Computed values

* Sr$_2$AuAl (R3m): OFR2 volume per atom 34.8 Å³ per atom
* ordered WSe$_{1.25}$Te$_{0.75}$ (P3m1), ε_[1$\bar{1}$00] = +2%, uniaxial: r²SCAN+rVV10 volume per atom 22.7 Å³ per atom
* TaW$_2$MoSi$_8$ (Cmmm): optB86b-vdW volume per atom 13.8 Å³ per atom
* ZrNi$_3$Si$_2$ (P6/mmm): HSE06 (remark: doubtful) volume per atom 12.9 Å³ per atom
* RbPSSe$_2$ (Immm): PBEsol volume per atom 29.2 Å³ per atom
* Cu$_3$AsSe$_4$ (P$\bar{4}$3m), under 0.5 GPa pressure: LDA volume per atom 20.6 Å³ per atom
* SrBiAsO6 (P312), -1.2% biaxial strain in the (0001) plane: PET-OMAD-S (machine-learned potential) volume per atom 14.1 Å³ per atom
* Sc$_2$Te (I4/mmm), (001)-plane biaxial strain: +1.5%: PBEsol volume per atom 22.3 Å³ per atom
* Ta$_5$Mo$_3$ (P4/mmm): vdW-DF3-opt1 volume per atom 16.7 Å³ per atom
* CaCd2Zn2Te5 (R3m), -1.5% uniaxial strain along [0001]: PET-MAD-S 1.6 (machine-learned potential) volume per atom 33.8 Å³ per atom
* TiCo$_2$Si (Fm$\bar{3}$m): MACE-MPA-0 (machine-learned potential) volume per atom 11.6 Å³ per atom
* SrSe2 (I4/mmm): SevenNet-0 (machine-learned potential) volume per atom 31.2 Å³ per atom
* HgTl2PbCl4 (C2/m), -1% biaxial strain in the (100) plane: r2SCAN volume per atom 31.0 Å³ per atom
* Cd2TeSe (P-4m2): OFR2 volume per atom 31.1 Å³ per atom
* SiTe$_2$ (I$\bar{4}$2d), ε_[001] = +0.8%, uniaxial: PBEsol volume per atom 32.4 Å³ per atom
* WCo$_3$Al$_2$ (P4/mmm), (001)-plane biaxial strain: +1.5%: HSE06 volume per atom 11.8 Å³ per atom